Calculated properties

Formula & Space group & System & Method & Remark & Result \\
\hline
ferroelectric Pca2_1 HfO$_{2}$(111) film sandwiched between Ru(0001) electrodes under short-circuit conditions & - & 6 cation planes thick, hcp Ru strained to fit the film, abrupt single-domain model, polarization counted from cubic fluorite, with 1/2 O added for each outermost cation at its top interface, polarized toward the top interface, planes counted from the interface that the polarization points away from & r2SCAN+rVV10 & not checked against measurements & out-of-plane polar shift between the cation and anion sublattices at cation layer 1 0.17 angstrom; out-of-plane polar shift between the cation and anion sublattices at cation layer 2 0.20 angstrom; out-of-plane polar shift between the cation and anion sublattices at cation layer 3 0.19 angstrom; out-of-plane polar shift between the cation and anion sublattices at cation layer 4 0.20 angstrom; out-of-plane polar shift between the cation and anion sublattices at cation layer 5 0.19 angstrom; out-of-plane polar shift between the cation and anion sublattices at cation layer 6 0.19 angstrom \\
clean GaAs(110) & - & O atom (bonded to C; one of 2 alike) of intact adsorbed CoCp(CO)2, coverage 0.74 per nm² & r2SCAN ΔSCF on r2SCAN+rVV10 geometries & not checked against measurements; less sure, as electrons probably drifted into a level that the hole pulls down & core-level O 1s binding-energy shift (relative to O bonded to C in gaseous CoCp(CO)2) -0.35 eV; final-state (screening) part of the O 1s shift (relative to O bonded to C in gaseous CoCp(CO)2) -1.72 eV \\
Ni & Fm$\bar{3}$m, no. 225 & [010]-oriented step edge on the (100) face, unreconstructed, one layer high, from the vicinal (501) surface with terraces 8.7 Å wide, for the Ni atom with 9 neighbours within 2.94 Å & DFT (PBEsol) & - & outward displacement from the bulk position normal to the vicinal surface 0.02 angstrom; mean signed deviation of bond lengths from their bulk values -0.5 %; occupied d-band center relative to the Fermi level -1.81 eV; on-site magnetic moment m 0.71 μ_B \\
magnesium and silicon co-doped Al$_{0.75}$Sc$_{0.25}$N, rocksalt phase, at 8.33% and 8.33% of the cation sites, respectively & - & stress-free, one quasi-random Al28Sc12Si4Mg4N48 cell & DFT (PBEsol) & the same calculation in r2SCAN+rVV10 missed its lab check & total energy relative to the wurtzite structure 109.9 meV per formula unit \\
a-Ga-Zn-O (cation ratio Ga:Zn = 2:1) & - & O atom (bonded to 2 Ga and 1 Zn at 1.88 to 1.93 Å), defect-free, quenched sample 7 & LAK on r2SCAN geometries & such values missed their lab check; a learned potential made the glass & nuclear quadrupole coupling constant C_Q of ¹⁷O 5.27 MHz \\
4H-SiC & - & $\mathrm{F_{i}}$-$\mathrm{Sc_{Si}}$ associate, 4H polytype, charge 0, C1 symmetry, atom: the defect's F, with 1 C and 1 Sc as neighbours & r2SCAN meta-GGA & - & C-F-Sc angle 159 deg \\
OH-terminated amorphous SiO$_{2}$ (4.1 OH nm⁻²) & - & reaction O-SiMe2Cl* + H2O → O-SiMe2(OH)* + HCl (co-reactant's ligand exchange; following O-H* + SiMe2Cl2 → O-SiMe2Cl* + HCl; the grafted Si is bonded to one O of the surface), 1.45 nm² cell & r2SCAN+rVV10 & this method missed its lab check on barriers; one patch of a glass that a learned potential made & activation energy E$_{a}$ measured from the adsorbed state 0.91 eV; barrier height measured from the separated reactants 0.39 eV; E(TS) − E(adsorbed products) 0.87 eV \\
fluorine substituting for oxygen in amorphous indium gallium zinc oxide (In:Ga:Zn = 4:2:3) & - & at an O site originally bonded to In at 2.07 Å, In at 2.10 Å, In at 2.17 Å & HSE06 (relaxed in HSE06) & a learned potential made the glass; not checked against measurements; one site in one model & Fermi level, counted upwards from the conduction band minimum, at which the ion takes two electrons and parts into a neutral O vacancy and a distant ion (charge +1) 0.62 eV \\
diamond-cubic Ge & - & $\mathrm{Y_{Ge}}$, at the measured lattice, charge 0, spin 1/2, about C3v symmetry, nucleus: Ge with 4 Ge at 2.46 to 2.52 Å, 2.52 Å from the atom with the most spin, mean of 3 alike & PBEsol on HSE06 geometries & this charge is never the stable one; probably depends on the cell's size; sensitive to the k-mesh & net spin within the atom's Voronoi cell 0.027 electrons \\
reaction ZrCpCl* → ZrCl* + (Cp)* on Al-terminated D023-ZrAl3(110) & - & - & rev-vdW-DF2 & this method puts whole depositions too far uphill & Δ$_{r}$E for separately adsorbed species 1.12 eV \\
aqueous cleavage of the Si-N bond of SiCl(OH)2-NHSiH3 (a cluster model of nitride with leftover Cl) by HF with H3PO4 & - & 3 further explicit waters, etchant at 1 mol/L, its parts already together, associative path & LC-ωPBE-D3(BJ)/SMD//B3LYP-D4 & this method missed its lab check & ΔG of the reactant complex vs. separated reactants (25 °C) 14.6 kJ mol⁻¹; ΔG(INT1, adduct) at 25 °C relative to separated reactants 46.3 kJ mol⁻¹; relative Gibbs energy of the adduct INT2 (25 °C, separated reactants as zero) 13.2 kJ mol⁻¹; Gibbs free energy of the third transition state (Si–F bond formation with 2 H transfers) relative to the separated reactants at 25 °C 45.3 kJ mol⁻¹; G(INT3, adduct) − G(separated reactants) at 25 °C -17.3 kJ mol⁻¹; G$_{rel}$ of the 4th TS (Si–O bond-breaking step, 25 °C, separated reactants as reference) 27.8 kJ mol⁻¹ \\
InGaZnO$_{4}$ quenched into the amorphous state at 270 K ps⁻¹ & - & O atom (neighbours Ga at 1.83 Å (which has 4 O), Zn at 1.93 Å (4 O), In at 2.14 Å (4 O); 2.96 Å from the defect) at an O vacancy holding one H (charge 0; as H on metal; the missing O was bonded to 2 In and 2 Zn; nearest metals Zn at 1.7 Å, Zn at 1.8 Å, Ga at 2.7 Å, In at 2.7 Å and Ga at 3.3 Å) & HSE06 on r2SCAN geometries & not checked against measurements; a learned potential made the glass; it may ionize in a larger cell; this form is never the stable one in HSE06 & isotropic hyperfine interaction constant of the ¹⁷O nucleus -131 MHz; ¹⁷O hyperfine tensor eigenvalue closest to zero -112 MHz; principal value of A(¹⁷O) with the second-largest magnitude -112 MHz; largest-magnitude ¹⁷O A-tensor principal component -169 MHz \\
an As vacancy near the interface of Al2O3 on As-terminated GaAs(001) & - & 9.4 Å into the GaAs from interface 1, the upper As-terminated (001) face of GaAs against Al2O3, at a site bonded to 4 Ga & r2SCAN meta-GGA & one site in one model; one charge is only metastable; the same calculation in HSE06 missed its lab check & Fermi level position above the GaAs VBM where the stable charge state changes between +3 and +2 -0.14 eV; Fermi level position above the GaAs VBM where the stable charge state changes between +3 and +1 -0.30 eV; Fermi level position above the GaAs VBM where the stable charge state changes between +2 and +1 -0.46 eV \\
HfN & Fm-3m & Os migration by the vacancy mechanism, on N's site, paired with a vacancy of N & r2SCAN meta-GGA & not checked against measurements & binding energy of the solute–vacancy pair (positive values mean binding) 0.08 eV \\
Si atom adsorbed on the surface of a freestanding 1T-HfS$_{2}$ monolayer & - & - & dielectric-dependent range-separated hybrid r2SCAN & such values missed their lab check & transition level ε(1+/2+) measured from the VBM 1.93 eV; transition level ε(1+/2+) measured down from the CBM 1.13 eV; absolute (+2/+1) transition level (vacuum level = 0) -5.57 eV; transition level ε(0/1+) measured from the VBM 2.13 eV; transition level ε(0/1+) measured down from the CBM 0.93 eV; absolute (+1/0) transition level (vacuum level = 0) -5.37 eV \\
SiH$_{2}$I$_{2}$* → SiHI$_{2}$* + H* on the Si-terminated TaSi$_{2}$(10$\bar{1}$2) surface with 7.9 CH$_{3}$O/nm² preadsorbed & - & 1.53 nm² cell & optB88-vdW//rev-vdW-DF2 & the same calculation in rev-vdW-DF2 missed its lab check on clean surfaces' barriers; the surface itself rearranges; the layer rearranges into a lower form than its reference; an adsorbed state may be short-lived; it may split as it lands; the layer has a lower arrangement that the search missed; counts from the reactant's rearranged layer; the top may be too high, as its layer is in a higher form than the reactant's; the search may have missed a lower arrangement of the layer; may include a further rebuilding of the surface & forward barrier E$_{a}$,fwd, referenced to the adsorbed reactant 1.50 eV \\
NiSi$_{2}$(111)/TiN(111) coincidence interface with Si and N terminations respectively, As on a Si site & - & one solute atom per 0.88 nm², matched at 7:12 surface cells, rotated by 10.9°, TiN strained by -2.8% and -2.8% & DFT (PBEsol) & not checked against measurements; an idealized interface, with no sites tried inside the TiN & min E$_{seg}$ vs. substitutional solute in bulk NiSi$_{2}$ (E$_{seg}$ < 0: segregation favored) -0.43 eV \\
a-Ga-Zn-O (cation ratio Ga:Zn = 1:5) & - & O atom (bonded to 1 Ga and 3 Zn; 2.57 Å from the defect) at an O vacancy with one H 2.5 Å away (charge -1; as H on metal; the missing O was bonded to 1 Ga and 3 Zn; the metals nearest to the vacant site are Ga at 1.6 Å, Zn at 1.6 Å, Zn at 1.7 Å, Zn at 2.5 Å and Ga at 3.2 Å) & LAK on r2SCAN geometries & such values missed their lab check; a learned potential made the glass; metals trap two of the electrons, and in HSE06 such forms are almost never as stable as charge +1 & nuclear quadrupole coupling constant C_Q of ¹⁷O 4.23 MHz \\
gaseous NiCl2(tmeda) & - & name: dichloro(tetramethylethylenediamine)nickel & G0W0@ωB97X-D3(BJ)//ωB97X-D3(BJ) & not checked against measurements & electron binding energy of occupied level 13, numbered downward from the highest with degenerate levels taken together 11.6 eV; electron binding energy of occupied level 14, numbered downward from the highest with degenerate levels taken together 11.9 eV; electron binding energy of occupied level 15, numbered downward from the highest with degenerate levels taken together 12.1 eV; electron binding energy of occupied level 16, numbered downward from the highest with degenerate levels taken together 12.3 eV; electron binding energy of occupied level 17, numbered downward from the highest with degenerate levels taken together 12.7 eV; electron binding energy of occupied level 18, numbered downward from the highest with degenerate levels taken together 12.9 eV \\
a-In-Zn-O (cation ratio In:Zn = 5:1) & - & Zn atom (neighbours O at 1.95, 1.97, 2.01 and 2.02 Å; nearest metal Zn at 3.01 Å; 2.14 Å from the defect) at an O vacancy (charge +2; the missing O was bonded to 1 In and 2 Zn; nearest metals Zn at 2.0 Å, Zn at 2.1 Å, In at 2.3 Å, Zn at 3.2 Å and In at 3.6 Å) & HSE06 on r2SCAN geometries & such values missed their lab check; a learned potential made the glass & ⁶⁷Zn quadrupole coupling constant (C_Q) 33.6 MHz; η (EFG) 0.49 \\
adsorbed triethylgallium on an adsorbate-free Al(111) surface & - & coverage 0.91 per nm², intact & r2SCAN+rVV10 & at best metastable, as a reacted form is lower in r2SCAN+rVV10; some Bader basins are ill defined & adsorbate net charge from Bader analysis -0.37 e \\
AlN & P63mc & C on N's site at the perfect basal screw dislocation, Burgers vector 1/3⟨11-20⟩, line along ⟨11-20⟩, core structure: shuffle set, in the middle of a six-membered ring, one defect per 12.4 Å of line & r2SCAN meta-GGA & - & d$_{NN}$(C), bulk, q = -1 1.89 angstrom; Löwdin partial charge of C in the bulk for the -1 charge state -1.24 e \\
TiB2 & P6/mmm & Fe migration by the vacancy mechanism, on Ti's site, paired with a vacancy of Ti & optB86b-vdW on r2SCAN geometries & the same calculation in r2SCAN missed its lab check; may not be converged with the cell's size & E$_{a}$ for diffusion at constant c$_{v}$ 5.03 eV \\
W & Im$\bar{3}$m, no. 229 & nickel atoms randomly occupying tungsten lattice sites, 3.0 per 100 lattice sites & DFT (PBEsol) & - & RMS atomic displacement from lattice sites 0.02 angstrom; peak principal strain w.r.t. the perfect crystal of equal volume, any cell, error up to 2 percentage points 0.1 % \\